Computed values

- HfO$_{2}$($\bar{1}$11) (monoclinic, hydroxylated, 2.3 terminal OH nm⁻² + 2.3 bridging OH nm⁻²), surface Hf atom (bonded to 6 O, and to O of the adsorbate; 1.8 Å below the adsorbate-free surface's top heavy atom) beside the adsorbed product of the step O-H* + O-Ti(OiPr)3* → (O)2Ti(OiPr)2* + iPrOH (earlier: Ti(OiPr)4 binds at O-H and loses OiPr as iPrOH), 0.76 nm⁻² coverage: PBEsol ΔSCF on r2SCAN+rVV10 geometries (remark: its lab check passed, but had no case like this; the product may have lower forms; less sure for a transition metal in a compound) core-level Hf 4f7/2 binding-energy shift (relative to the substrate's own line) 0.05 eV
- adsorbate-free Pt (111) facet, Hf atom (bonded to 4 N, and to 2 Pt of the surface) of intact adsorbed Hf(NMe2)4, 0.94 nm⁻² coverage: PBEsol ΔSCF on r2SCAN+rVV10 geometries (remark: not checked against measurements; less sure for a transition metal in a compound) core-level Hf 4f7/2 binding-energy shift (relative to Hf bonded to 4 N in gaseous Hf(NMe2)4, after adding the adsorbate-free surface's work function) 0.84 eV
- hydroxylated monoclinic ZrO2(-111), with 4.5 bridging OH per nm², Hf atom (bonded to O and 11 C, and to O of the surface) of intact adsorbed Hf(MeCp)2Me(OMe), coverage 0.75 per nm²: PBEsol ΔSCF on r2SCAN+rVV10 geometries (remark: not checked against measurements; less sure for a transition metal in a compound) core-level Hf 4f7/2 binding-energy shift (relative to Hf bonded to O and 11 C in gaseous Hf(MeCp)2Me(OMe)) -0.07 eV
- Cl-terminated Ge(100)-(2×1) (one Cl per dimer atom), Hf atom (in C8H24HfN4; bonded to 4 N, and to Cl of the surface) of reacted Hf(NMe2)4 (turned into C8H24ClHfN4 (with Cl from the slab, on Ge)), 0.78 nm⁻² coverage: PBEsol ΔSCF on r2SCAN+rVV10 geometries (remark: not checked against measurements; other products may be lower; less sure for a transition metal in a compound) core-level Hf 4f7/2 binding-energy shift (relative to Hf bonded to 4 N in gaseous Hf(NMe2)4) 0.42 eV
- amorphous InGaZnO4 with 6.9 OH per nm², Hf atom (in Cl2HHfO; bonded to O and 2 Cl, and to 3 O of the surface) of the adsorbed product of the step O-HfCl3* + H2O → O-HfCl2(OH)* + HCl (earlier: HfCl4 binds at O-H and loses Cl as HCl), coverage 0.86 per nm²: HSE06 ΔSCF on r2SCAN+rVV10 geometries (remark: not checked against measurements; one small patch, and a learned potential made the glass; the surface is metastable, as it has a lower form; the product may have lower forms; less sure for a transition metal in a compound) core-level Hf 4f7/2 binding-energy shift (relative to Hf bonded to 4 Cl in gaseous HfCl4) -3.14 eV
- hydroxylated (010) face of beta-Ga$_{2}$O$_{3}$ bearing 5.8 terminal and 5.8 bridging OH groups per square nanometer, Hf atom (in C8H26HfN4; bonded to 4 N, and to 2 O of the surface) of reacted Hf(NMe2)4 (turned into C8H26HfN4 (with H2 from the slab, on O)), 0.73 nm⁻² coverage: HSE06 ΔSCF on r2SCAN+rVV10 geometries (remark: not checked against measurements; other products may be lower; less sure for a transition metal in a compound) core-level Hf 4f7/2 binding-energy shift (relative to Hf bonded to 4 N in gaseous Hf(NMe2)4) 1.33 eV
- clean (101) face of TiO$_{2}$ in the anatase structure, Hf atom (in C4H12HfN2; bonded to 2 N, and to 4 O of the surface) of the adsorbed product of the step Hf(NMe2)3* → Hf(NMe2)2* + NMe2* (earlier: Hf(NMe2)4 dissociates at its bond to NMe2), 0.86 nm⁻² coverage: HSE06 ΔSCF on r2SCAN+rVV10 geometries (remark: not checked against measurements; the product may have lower forms; less sure for a transition metal in a compound) core-level Hf 4f7/2 binding-energy shift (relative to Hf bonded to 4 N in gaseous Hf(NMe2)4) 1.41 eV
- bare (0001)-oriented β-Si$_{3}$N$_{4}$ surface, Hf atom (bonded to 3 N and C, and to 3 N of the surface) of intact adsorbed HfCp(NMe2)3, 0.67 nm⁻² coverage: HSE06 ΔSCF on r2SCAN+rVV10 geometries (remark: not checked against measurements; the surface is metastable, as it has a lower form; partly dissociated, with a bond stretched by over 18%; at best metastable, as a reacted form is lower; less sure, as electrons probably drifted into a level that the hole pulls down; less sure for a transition metal in a compound) core-level Hf 4f7/2 binding-energy shift (relative to Hf bonded to 3 N and 5 C in gaseous HfCp(NMe2)3) 1.87 eV
- amorphous Si2N2O with 1.7 NH2, 3.4 OH and 3.4 NH per nm², Hf atom (bonded to 4 Cl, and to 2 N of the surface) of intact adsorbed HfCl4, coverage 0.85 per nm²: PBEsol ΔSCF on r2SCAN+rVV10 geometries (remark: not checked against measurements; one small patch, and a learned potential made the glass; the surface is metastable, as it has a lower form; less sure for a transition metal in a compound) core-level Hf 4f7/2 binding-energy shift (relative to Hf bonded to 4 Cl in gaseous HfCl4) -2.09 eV
- amorphous SiO$_{2}$ bearing 2.1 trimethylsiloxy (OSiMe3) groups and 2.1 OH per nm², Hf atom (in C4H13HfO4; bonded to 4 O, and to 2 O of the surface) of reacted Hf(OMe)4 (turned into C4H13HfO4 (with H from the slab, on O)), 0.69 nm⁻² coverage: HSE06 ΔSCF on r2SCAN+rVV10 geometries (remark: not checked against measurements; one small patch, and a learned potential made the glass; the surface is metastable, as it has a lower form; other products may be lower; less sure for a transition metal in a compound) core-level Hf 4f7/2 binding-energy shift (relative to Hf bonded to 4 O in gaseous Hf(OMe)4) -0.75 eV